Computed values

| crystal | symmetry | case | functional | result |
|---|---|---|---|---|
| WMoO3 | R3c | - | r2SCAN+U | ΔH<sub>f</sub> -1.74 eV/atom |
| CuMgAuGeTe<sub>4</sub> | I-4 | - | HSE06+D3 | net magnetization 0.00 Bohr magnetons per atom |
| Nb<sub>5</sub>SeS<sub>4</sub> | P-6m2 | - | GGA-PBEsol | ΔH<sub>f</sub> -1.00 eV/atom |
| titanite-type CaSi2O5 | C2/c | temperature: 600 | r²SCAN | κ<sub>L</sub> along c at 600 K (r2SCAN-BTE) 5.08 W/m-K |
| Ra<sub>2</sub>HgSn | Fm-3m | - | r²SCAN | bulk elastic modulus 25 GPa |
| (OF<sub>3</sub>)(PF<sub>6</sub>) | R3 | - | HSE | calculated energy band gap 2.95 eV |
| Mg<sub>2</sub>TaN<sub>3</sub> | Cmc2<sub>1</sub> | - | DD-r2SCANH with spin-orbit coupling | calculated energy band gap 4.81 eV |
| Mg<sub>3</sub>GaAlTe<sub>4</sub> | I-4m2 | - | HSE | calculated E<sub>g</sub> (direct) 0.66 eV; calculated electronic band gap E<sub>g</sub> with SOC included 0.65 eV |
| Ag<sub>2</sub>WSe<sub>4</sub> (001) | I-42m | - | r2SCAN+rVV10 | ionization potential 5.38 eV |
| Hg<sub>3</sub>As<sub>2</sub>Se<sub>6</sub> | I-43m | - | r2SCAN+rVV10 | ρ 6.16 g cm⁻³; energy relative to competing phases 23 meV per atom; crystal binding energy relative to isolated atoms 2.41 eV/atom |
| Sn<sub>4</sub>As<sub>3</sub>Se (100) | I4/mmm | - | GGA-PBEsol | vacuum work function 4.50 eV |
| In<sub>2</sub>SbTe<sub>4</sub> | R-3m | - | anisotropic Eliashberg theory in PBEsol | T<sub>c</sub> obtained by solving the anisotropic Eliashberg equations 0.5 K |
| K3VO4 | P213 | - | r2SCAN+U | calculated energy band gap 4.52 eV |
| Sc<sub>3</sub>Se<sub>4</sub> | Pm-3m | - | r²SCAN | net magnetization 0.00 Bohr magnetons per atom |
| Be<sub>2</sub>SiP<sub>2</sub>Se | I-4m2 | - | r²SCAN | ΔH<sub>f</sub> -0.60 eV/atom |
| Pd<sub>2</sub>CuSn | P4/mmm | - | r2SCAN, from the optical spectrum | free-carrier plasma frequency ω<sub>p</sub> 6.47 eV |